Calculated properties

Mo single atom on a free-standing 1H-MoSe2 monolayer with a single O-for-Se substitution in the top Se layer, at the saddle point for penetration through the sheet / r²SCAN+rVV10 / deformation energy of the sheet: 2.59 eV